Simulation summary

F_O in amorphous In-Ga-Zn-O (In:Ga:Zn = 3:2:1), parent site O, CN = 3: Ga (1.84 Å), In (2.08 Å), In (2.11 Å); HSE06 (relaxed in HSE06) (remark: a learned potential made the glass; not checked against measurements; one site in one model; includes a lasting rearrangement of the glass); Ec − ε(1+/1−) -0.98 eV
interstitial O in amorphous In-Zn oxide (In:Zn = 2:1), at a site where it rests at charge 0 as a peroxide ion, with O bonded to Zn at 2.03 Å, In at 2.18 Å, Zn at 2.44 Å, and O bonded to Zn at 2.09 Å, In at 2.28 Å, In at 2.56 Å; HSE06 (remark: a learned potential made the glass; not checked against measurements, and a related check on crystals missed; a single hole may be bound too weakly; one site in one model); Ec − ε(0/1−) -0.10 eV; Ec − ε(1−/2−) 0.77 eV; ε(0/1−) − Ev 2.07 eV; ε(1−/2−) − Ev 1.20 eV